Crystal  Space group  Case  Theory  Remark  net spin moment [μB/atom]
V3Ru2Fe2(0001)  #166  slab thickness = 11.8 Å  r2SCAN  doubtful  0.44